First-principles data

When orthorhombic HfScCo [No. 46] is calculated with optB88-vdW (remark: doubtful: it includes the strain energy of another functional's geometry), the mixing enthalpy with respect to I4/mcm Sc2Co and I4/mcm Hf2Co is 23.44 meV/atom.